Task: estimate the r²SCAN+rVV10 with HSE06 band edges result for the PbS (110) [Fm-3m]/Ba4Ta2O9 (10-10) [P6_3/m] heterojunction.
Answer: valence offset (film less substrate) 2.22 eV and conduction offset (film less substrate) -2.93 eV

Q: What does r²SCAN+rVV10 with HSE06 band edges give for a PtTeS/WS2 heterobilayer (remark: this method failed a lab check: barrier for holes)?
A: The hole barrier from the lower sheet into the upper is 0.600 eV.

Task: estimate the r²SCAN+rVV10 result for a Cu3Al (100) [Pmmn]/MgF2 (100) [P4_2/mnm] stack.
Answer: shortest distance across 1.92 Å and interface dipole 0.138 eV

Task: estimate the r²SCAN result for tetragonal AlGaZn2BeIr5 (space group P4mm).
Answer: theoretical band gap 0.00 eV

Q: What does an optimally tuned hybrid (PBE-based, with a spin-orbit correction) give for NH4NaLi2Lu3Be2F17 (space group R3)?
A: The theoretical excess of the least direct gap over the band gap, by the optimally tuned hybrid is 0.08 eV.

Q: What does r²SCAN+rVV10 with HSE06 band edges give for F-43m CdS(110) on Cmcm CaPtO3(110)?
A: The valence offset (film less substrate) is -0.843 eV and the conduction offset (film less substrate) is -1.84 eV.

Task: estimate the r²SCAN+rVV10 with HSE06 band edges result for Fd-3m Si(110) on F-43m AlP(110).
Answer: valence offset (film less substrate) 1.13 eV and conduction offset (film less substrate) -0.0187 eV
Experiment gives the interface of AlP with Si a valence band offset of 1.35 eV (Si's edge is the higher).

Task: estimate the r²SCAN+rVV10 result for a Pt (111) [Fm-3m]/TiGe2 (010) [Fddd] stack, fit 4.
Answer: work of separation 4.26 J/m², shortest distance across 2.38 Å and contact potential 1.03 eV

Task: estimate the r²SCAN+rVV10 result for a La2SiO5 (010) [P2_1/c]/BaSiO3 (001) [P2_12_12_1] stack.
Answer: work of separation 0.872 J/m², shortest distance across 2.39 Å and interface dipole 0.892 eV

Task: estimate the r²SCAN+rVV10 with HSE06 band edges result for the BaF2 (110) [Fm-3m]/TiO2 (101) [I4_1/amd] heterojunction.
Answer: valence offset (film less substrate) -1.80 eV and conduction offset (film less substrate) 3.44 eV

Task: estimate the r²SCAN+rVV10 with HSE06 band edges result for a CoSi2 (110) [Fm-3m]/MgO (100) [Fm-3m] stack (remark: this method failed a lab check: a barrier's change between two metals on one substrate).
Answer: electron barrier 3.86 eV and hole barrier 2.84 eV

Q: What does r²SCAN+rVV10 give for two-layer NaI(H2O)2 (remark: this method failed a lab check: normal stiffness)?
A: The normal stiffness is 54.5 GPa/nm.

Q: What does r²SCAN+rVV10 give for a Pd (111) [Fm-3m]/MgSb2O6 (001) [P4_2/mnm] stack?
A: The shortest distance across is 2.05 Å and the interface dipole is -0.773 eV.

Task: estimate the r²SCAN+rVV10 result for a La2Zr2O7 (110) [Fd-3m]/YAlO3 (100) [Pnma] stack, fit 2.
Answer: work of separation 1.30 J/m², shortest distance across 1.98 Å and interface dipole -0.429 eV

Q: What does r²SCAN+rVV10 give for a ZrMo2O8 (001) [C2/c]/Sr2Nb2O7 (010) [Cmc2_1] stack?
A: The work of separation is 0.956 J/m², the shortest distance across is 2.06 Å and the interface dipole is 0.826 eV.

Q: What does r²SCAN+rVV10 with HSE06 band edges give for the Dy2O3 (110) [Ia-3]/SrTiO3 (110) [Pm-3m] heterojunction (remark: 4f levels left out)?
A: The valence offset (film less substrate) is 0.629 eV and the conduction offset (film less substrate) is 2.79 eV.

Task: estimate the r²SCAN+rVV10 with HSE06 band edges result for the ZnS (110) [F-43m]/BaSrTi2O6 (110) [I4mm] [perovskite (100)] heterojunction, fit 2.
Answer: valence offset (film less substrate) 1.71 eV and conduction offset (film less substrate) 1.81 eV

Q: What does r²SCAN with HSE06 band edges give for Ba on CdSe(0001) (remark: this method failed a lab check: a barrier's change between two contacts on one III–V crystal; this method failed a lab check: a barrier's change between two nitrides or other such compounds on Si or Ge)?
A: The electron barrier is -0.444 eV and the hole barrier is 1.86 eV.

Task: estimate the r²SCAN+rVV10 with HSE06 band edges result for the KH (100) [Fm-3m]/BaO2 (001) [I4/mmm] heterojunction.
Answer: valence offset (film less substrate) 0.305 eV and conduction offset (film less substrate) 0.955 eV

Task: estimate the HSE06 with spin–orbit coupling result for the HgxZn1−xTe (x = 0.5625)/MgSe interface, coherently strained to (001)-oriented GaSb.
Answer: electron barrier from the first layer into the second 0.882 eV, hole barrier from the first layer into the second 1.94 eV, theoretical first layer's gap 0.539 eV and theoretical second layer's gap 3.36 eV

Task: estimate the r²SCAN+rVV10 result for a CaF2 (110) [Fm-3m]/YNiBi (110) [F-43m] stack.
Answer: work of separation 0.840 J/m², shortest distance across 2.22 Å and interface dipole -1.78 eV

Q: What does r²SCAN+rVV10 give for a SrRuO3 (100) [Pnma]/BP (110) [F-43m] stack?
A: The shortest distance across is 1.42 Å and the interface dipole is -0.511 eV.

Q: What does r²SCAN+rVV10 with HSE06 band edges give for Pnma GdScO3(110) on 4H SiC(11-20) (remark: 4f levels left out)?
A: The valence offset (film less substrate) is -2.69 eV and the conduction offset (film less substrate) is 0.456 eV.

Q: What does HSE06 with spin–orbit coupling give for the ZnxMg1−xSe (x = 0.75)/AlP interface, coherently strained to (110)-oriented AlAs0.5625P0.4375?
A: The hole barrier from the first layer into the second is -0.186 eV, the theoretical first layer's gap is 2.54 eV and the theoretical second layer's gap is 2.13 eV.